* sapphire (Al$_2$O$_3$), Cd dopant on an Al site, charge 0, spin 1/2, about C1 symmetry, nucleus: O with 3 Al at 1.81 to 1.93 Å and 1 Cd at 2.06 Å, 2.99 Å from the atom with the most spin: r²SCAN on HSE06 geometries quadrupolar coupling constant χ of oxygen-17 1.93 MHz, local spin population from Voronoi analysis 0.055 electrons
* Ag (Fm-3m), Ag migration by the vacancy mechanism, self-diffusion: r2SCAN meta-GGA ground-state relaxation volume -5.6 Å^3, relaxation volume at the saddle point -2.4 Å^3
* the transition state of the gas-phase ligand exchange PtHCl(CO)2 + SiH4 → PtH2(CO)2 + SiH3Cl, singlet path, step 1 of 2: ωB97X-D3(BJ) imaginary frequency magnitude 167 cm⁻¹, Pt···Si separation in the additional bonding contact between the reactants 2.64 angstrom, Mayer bond order of the additional Pt–Si bond between the two reactants 0.33, Hirshfeld fragment charge (first reactant) 0.01 e
* AlCo (Pm$\bar{3}$m, cubic), under [211] uniaxial tensile stress: r2SCAN meta-GGA (remark: run without spin, though a magnetic state lies lower at the highest stress) transverse strain ε_[01$\bar{1}$] under an applied tensile strain of 1% -0.3 %, transverse strain ε_[01$\bar{1}$] under an applied tensile strain of 2.5% -0.7 %, transverse strain ε_[01$\bar{1}$] under an applied tensile strain of 5% -1.5 %, transverse strain ε_[01$\bar{1}$] under an applied tensile strain of 7.5% -2.3 %, transverse strain ε_[01$\bar{1}$] under an applied tensile strain of 10% -3.2 %, transverse strain ε_[01$\bar{1}$] under an applied tensile strain of 12.5% -4.1 %